Computed values

zincite (zinc monoxide), N_O-Ag_Zn associate, charge 0, spin 1, about C1 symmetry, nucleus: Zn with 3 O at 1.95 Å and 1 N at 2.08 Å, 2.08 Å from the atom with the most spin by HSE (remark: the ground state is unsure; the isotropic part lacks core polarization) → principal ⁶⁷Zn hyperfine value (smallest in size) 0.08 MHz, principal ⁶⁷Zn hyperfine value (middle in size) -12.0 MHz, principal ⁶⁷Zn hyperfine value (largest in size) -13.8 MHz
α-aluminum(III) oxide in No. 167, Zn_Al-N_O associate, charge 0, spin 1, about C1 symmetry, nucleus: Zn with 5 O at 1.91 to 2.22 Å and 1 N at 2.28 Å, part of the defect, 2.28 Å from the atom with the most spin by HSE (remark: the isotropic part lacks core polarization) → principal ⁶⁷Zn hyperfine value (smallest in size) -5.56 MHz, principal ⁶⁷Zn hyperfine value (middle in size) -13.6 MHz, principal ⁶⁷Zn hyperfine value (largest in size) -14.8 MHz